Calculated properties

TiBr2 (P-3m1, trigonal) by r²SCAN+D3 -> spin moment per Ti atom 1.51 μB